1. Tl3RhF7 (P1): r2SCAN+rVV10 mean Rh spin moment together with the spin it induces in its surroundings 1 μ_B